A neutral vanadium vacancy defect (Va(V)) in a sheet of F8 Mg1 O2 V2 (supercell size: 26 atoms) was studied in HSE06 (remark: doubtful), where its EA equals 8.90 eV.
Within HISS, the (10-11) surface of ilmenite-type ZnSnO3 in R-3 (13.1 Å film) is found to have an EA of 4.64 eV.
Within TASK, a 2D sheet of triclinic ordered ReS1.5Se0.5 in P-1, no. 2 (2 layers thick) is found to have an EA of 4.41 eV.
Within vdW-DF3-opt1, the (100) surface of Ag2SnS2Se in Cmc21 (18.3 Å film) is found to have an EA of 4.88 eV.
Within HSE06, the (110) surface of GaNbO4 in I41md (7.0 Å film) is found to have an EA of 4.32 eV.
Within r2SCAN+D3(BJ), a 2D sheet of rhombohedral Bi1 Sb1 Se2 Te1 in R3m, no. 160 (2 layers thick) is found to have an EA of 4.70 eV.
a trigonal Cd1 Pb2 Se3(10-10) slab in P-3m1, no. 164 (3.6 Å thick film) was studied in mBEEF, where its EA equals 3.93 eV.
Within HSE12s, an orthorhombic Ca2 O3 Zn1(110) slab in Cmc21, no. 36 (11.2 Å thick film) (remark: doubtful: the cells may differ in a second way, such as a distortion that only some of them made, so their differences needn't come from the stated change) is found to have an EA of 1.33 eV.
Within r2SCAN, an orthorhombic inverse perovskite Sr3SiO(100) slab (3.5 Å thick film) is found to have an EA of 2.24 eV.
Within LAK, an orthorhombic Mg1 S3 Zn2(010) slab in Imm2, no. 44 (17.4 Å thick film) is found to have an EA of 3.36 eV.
Within HSE12, a 2D sheet of monoclinic S4 Sn1 Te1 in C2/m, no. 12 (1-layer slab) is found to have an EA of 4.77 eV.
The (001) surface of IrSbTe in P213 (6.4 Å film) was studied in HSE06, where its EA equals 4.28 eV.
a cubic F6 Na1 Rb2 Rh1(110) slab in Fm-3m, no. 225 (6.0 Å thick film) was studied in N12, where its EA equals 2.97 eV.
The (11-20) surface of HgSbP in P3m1 (3.8 Å film) was studied in N12-SX (remark: doubtful: this k-mesh is coarse for a metal), where its EA equals 3.64 eV.
Within rVV10, a 2D sheet of monoclinic Br2 F1 K1 Sn1 in P21/m, no. 11 (2 layers thick) is found to have an EA of 3.16 eV.
Within r2SCAN, a tetragonal Cd1 Mg2 Se4 Zn1(100) slab in I-42m, no. 121 (5.9 Å thick film) is found to have an EA of 5.04 eV.